Simulation summary

Calculations on orthorhombic ordered Ta0.5Nb0.5N (Pmm2) with PET-MAD-S 1.6 (machine-learned potential) yield a total energy minus that of the P-6m2 configuration in which 25% of pairs are unlike of -1.536 meV/atom. With rev-vdW-DF2, we obtain for orthorhombic ordered Ta0.5Nb0.5C (Ama2) (remark: doubtful: it includes the strain energy of another functional's geometry) a total energy minus that of the P-6m2 configuration in which 25% of pairs are unlike of 0.346 meV/atom.